Calculated properties

[r2SCAN] ordered Ta0.5Nb0.5P (space group No. 44), +3% isotropic strain within the (001) plane: E_strained − E_unstrained = 34.48 meV/atom, mean in-plane normal stress in the tension-positive convention = 11.21 GPa
[PBE+D3(BJ)] ordered Hf0.5Zr0.5Se2 (space group No. 12), strained +4.5% in shear between [010] and [001]: E_strained − E_unstrained = 7.121 meV/atom, τ = 2.076 GPa
[PBE+D3] Bi3SbSeTe5 (space group No. 8), +1% isotropic strain within the (100) plane: E_strained − E_unstrained = 1.450 meV/atom, mean in-plane normal stress in the tension-positive convention = 0.697 GPa
[PET-OMat-S (machine-learned potential)] Zr3Cu (space group No. 221), uniaxial strain ε = -1.5% along [111]: E_strained − E_unstrained = 1.191 meV/atom, applied uniaxial stress (σ > 0 for tension) = -1.306 GPa
[r2SCAN] MgAl3 (space group No. 65), +3% isotropic strain within the (001) plane (remark: doubtful): E_strained − E_unstrained = 9.867 meV/atom
[PBE+D3(BJ)] In6Ga2Te3Se5 (space group Pm), +2% biaxial strain in the (001) plane: E_strained − E_unstrained = 4.638 meV/atom, mean in-plane normal stress in the tension-positive convention = 1.254 GPa
[MACE-MPA-0 (machine-learned potential)] LiFeO2 (space group No. 186), +0.75% isotropic strain within the (0001) plane (remark: not the ground state): E_strained − E_unstrained = 1.227 meV/atom, mean in-plane normal stress in the tension-positive convention = 2.646 GPa
[MACE-MPA-0 (machine-learned potential)] FeB (space group No. 62), uniaxial strain ε = -1.2% along [010]: E_strained − E_unstrained = 0.956 meV/atom, applied uniaxial stress (σ > 0 for tension) = -3.292 GPa